First-principles data

DFT (r2SCAN) run on ScPb2NbO6 (space group Pmm2), +0.8% uniaxial strain along [010] finished: strain energy per atom = 0.421 meV per atom, tension-positive uniaxial stress = 1.357 GPa
DFT (PBEsol) run on Mg2TiSiO6 (space group R3), -1.2% uniaxial strain along [0001] finished: strain energy per atom = 1.242 meV per atom, tension-positive uniaxial stress = -3.167 GPa
SevenNet-0 (machine-learned potential) run on In₃AsSb₂ (space group P3m1, trigonal), +1.5% biaxial strain in the (0001) plane finished: strain energy per atom = 2.790 meV per atom, ⟨σ∥⟩ (tension positive) = 0.872 GPa
MACE-MPA-0 (machine-learned potential) run on Ti₂Si₃C₅ (space group R3m, rhombohedral), +3% biaxial strain in the (0001) plane finished: strain energy per atom = 24.24 meV per atom, ⟨σ∥⟩ (tension positive) = 10.39 GPa
PET-OMAD-S (machine-learned potential) run on Ba₂CaB₂O₆ (space group C2/m, monoclinic), -2% biaxial strain in the (001) plane finished: strain energy per atom = 7.000 meV per atom, ⟨σ∥⟩ (tension positive) = -4.102 GPa
DFT (LDA) run on molybdenum ditelluride (MoTe₂), two-dimensional crystal, +1% biaxial strain in its plane finished: strain energy per atom = 2.111 meV per atom, mean in-plane 2D stress (positive = tensile) = 1.132 N/m
DFT (PBE) run on GeHf5N8 (space group I-4), -2.25% biaxial strain in the (001) plane, other dimensions held (remark: doubtful) finished: strain energy per atom = 10.71 meV per atom
MACE-MPA-0 (machine-learned potential) run on chalcopyrite magnesium silicon phosphide, +0.8% uniaxial strain along [001] finished: strain energy per atom = 0.158 meV per atom, tension-positive uniaxial stress = 0.307 GPa
MACE-MPA-0 (machine-learned potential) run on magnesium zinc oxide (MgZn₅O₆) (space group R3, rhombohedral), +1% biaxial strain in the (0001) plane finished: strain energy per atom = 1.590 meV per atom, ⟨σ∥⟩ (tension positive) = 2.021 GPa
Tersoff (force field) run on Ge₅Si₇ (space group P3m1, trigonal), +1% uniaxial strain along [1-100] finished: strain energy per atom = 0.941 meV per atom, tension-positive uniaxial stress = 1.435 GPa
DFT (PBE) run on tungsten molybdenum sulfide (W₂MoS₆), two-dimensional crystal, +1.6% uniaxial strain in its plane, at right angles to a shortest lattice vector finished: strain energy per atom = 3.135 meV per atom, 2D uniaxial stress σ (positive in tension) = 2.119 N/m
SevenNet-l3i5 (machine-learned potential) run on Co₅Pd₃ intermetallic (space group Pm, monoclinic), +1% biaxial strain in the (100) plane finished: strain energy per atom = -0.270 meV per atom, ⟨σ∥⟩ (tension positive) = 1.579 GPa
DFT (PBE) run on rutile GeO2 (space group P42/mnm), +2.4% biaxial strain in the (001) plane, other dimensions held finished: strain energy per atom = 11.61 meV per atom, ⟨σ∥⟩ (tension positive) = 7.843 GPa
MACE-MPA-0 (machine-learned potential) run on Cs₄MgAs₂Cl₁₂ (space group R3̄m, rhombohedral), +1% biaxial strain in the (10-10) plane finished: strain energy per atom = 0.521 meV per atom, ⟨σ∥⟩ (tension positive) = 0.256 GPa
CHGNet 0.3.0 (machine-learned potential) run on vanadium molybdenum rhenium sulfide (V₂MoReS₈), two-dimensional crystal, +3% uniaxial strain in its plane, at right angles to a shortest lattice vector finished: strain energy per atom = 3.909 meV per atom, 2D uniaxial stress σ (positive in tension) = 1.377 N/m
DFT (r2SCAN) run on ordered WS₁.₅Se₀.₅ (space group Cm, monoclinic), +2% biaxial strain in the (100) plane, other dimensions held (remark: doubtful: it includes the strain energy of another functional's geometry) finished: strain energy per atom = -4.030 meV per atom
DFT (PBE) run on rock-salt LaAs (space group Fm-3m), +1.5% biaxial strain in the (001) plane finished: strain energy per atom = 6.256 meV per atom, ⟨σ∥⟩ (tension positive) = 2.254 GPa
PET-OMAD-S+D3(BJ) (machine-learned potential) run on ordered W₀.₅Mo₀.₅S₂ (space group Pm, monoclinic), +1% biaxial strain in the (001) plane, other dimensions held finished: strain energy per atom = 3.255 meV per atom, ⟨σ∥⟩ (tension positive) = 3.120 GPa
HSE03 run on ordered Sn₀.₁₂₅Si₀.₈₇₅ (space group Pm, monoclinic), +1.5% biaxial strain in the (100) plane, other dimensions held (remark: doubtful: it includes the strain energy of another functional's geometry) finished: strain energy per atom = 12.49 meV per atom
revTPSS run on ordered W₀.₅Mo₀.₅ (space group Cmmm, orthorhombic), -1.5% biaxial strain in the (001) plane (remark: doubtful) finished: strain energy per atom = 12.07 meV per atom
PBE+D3(BJ) run on ZrSnS₂Se₂ (space group Pm, monoclinic), +2.4% biaxial strain in the (100) plane finished: strain energy per atom = 8.720 meV per atom, ⟨σ∥⟩ (tension positive) = 2.248 GPa
SevenNet-l3i5 (machine-learned potential) run on vanadium(III) oxide chloride (VOCl), two-dimensional crystal, +2.4% biaxial strain in its plane finished: strain energy per atom = 9.635 meV per atom, mean in-plane 2D stress (positive = tensile) = 2.880 N/m
PET-OMAD-S (machine-learned potential) run on cubic Ti₃Sb, -2% uniaxial strain along [110] finished: strain energy per atom = 1.773 meV per atom, tension-positive uniaxial stress = -1.724 GPa
PW91 run on tin(IV) sulfide (SnS₂), two-dimensional crystal, +1.5% biaxial strain in its plane finished: strain energy per atom = 4.587 meV per atom, mean in-plane 2D stress (positive = tensile) = 1.186 N/m
DFT (PBE) run on hafnium niobium oxide (HfNbO₄) (space group P4̄m2, tetragonal), -1% biaxial strain in the (001) plane finished: strain energy per atom = 4.279 meV per atom, ⟨σ∥⟩ (tension positive) = -5.886 GPa
rSCAN run on PtS2, sheet, +1.2% biaxial strain in its plane finished: strain energy per atom = 3.499 meV per atom, mean in-plane 2D stress (positive = tensile) = 1.389 N/m
DFT (PBE) run on scandium tantalum gallium arsenide (Sc₂Ta₂GaAs) (space group F222, orthorhombic), +1.6% biaxial strain in the (010) plane finished: strain energy per atom = 6.134 meV per atom, ⟨σ∥⟩ (tension positive) = 3.292 GPa
DFT (PBE) run on InGaPAs (space group P3m1, trigonal), +3% biaxial strain in the (0001) plane finished: strain energy per atom = 16.83 meV per atom, ⟨σ∥⟩ (tension positive) = 3.458 GPa
AM05 run on InGa₃As₂Sb₂ (space group P3m1, trigonal), +1.6% biaxial strain in the (0001) plane finished: strain energy per atom = 4.952 meV per atom, ⟨σ∥⟩ (tension positive) = 1.736 GPa
GFN1-xTB (tight binding) run on Ga₄AlP₂As₃ (space group R3m, rhombohedral), +1% biaxial strain in the (0001) plane finished: strain energy per atom = 1.846 meV per atom, ⟨σ∥⟩ (tension positive) = 1.253 GPa
MACE-MPA-0+D3(BJ) (machine-learned potential) run on Sn₃S₄Se₂ (space group P3̄m1, trigonal), -0.75% biaxial strain in the (0001) plane finished: strain energy per atom = 1.305 meV per atom, ⟨σ∥⟩ (tension positive) = -1.206 GPa
MACE-MPA-0 (machine-learned potential) run on lanthanum yttrium oxide (LaYO₃) (space group P3̄m1, trigonal), +2.4% biaxial strain in the (0001) plane finished: strain energy per atom = 11.59 meV per atom, ⟨σ∥⟩ (tension positive) = 4.881 GPa